DFT results

Y2InO4Br (space group Cmcm) | r2SCAN with spin–orbit coupling | valence spin splitting: 0.00 meV | valence spin splitting coefficient α: 0.00 eV Å | conduction spin splitting: 0.00 meV | conduction spin splitting coefficient α: 0.00 eV Å
monoclinic V2W3Mo (space group C2/m, monoclinic) | DFT (r2SCAN) | shear modulus: 109 GPa | Young's modulus: 287 GPa | Poisson ratio: 0.32 | density: 13.9 g/cm³ | hydrostatic bulk modulus: 269 GPa | universal anisotropy index: 0.31
CuRh2O4 (space group I41/amd) | hybrid DFT (HSE06) | electron mass in the lightest direction: 1.4 m_e | electron mass in the heaviest direction: 5.0 m_e | electron density of states mass: 2.6 m_e | effective density of conduction states at 300 K: 1e+20 per cm³ | hole mass: 3.0 m_e | hole mass in the lightest direction: 2.6 m_e
monoclinic LaHgO2Cl (space group P2_1/m, monoclinic) | DFT (r2SCAN) | energy above hull: 23 meV/atom | cohesive energy: 4.52 eV/atom | density: 6.91 g/cm³ | formation energy with spin-orbit coupling: -2.250 eV/atom